Computed values

When CoCd2MgO4 (Cm) is calculated with MACE-MPA-0 (machine-learned potential), the G_VRH is 23.30 GPa, the polycrystalline Young's modulus (Hill) is 64.92 GPa, the ν (Hill average) is 0.393, the longitudinal sound speed in the polycrystalline material is 4.987 km s⁻¹, the isotropic aggregate VS is 2.095 km s⁻¹ and the Debye temperature from elastic wave velocities is 289.0 K.
We ran r²SCAN on CdZnVO4 (P4322) and found that its net magnetic moment μ is 0.1 μB/atom.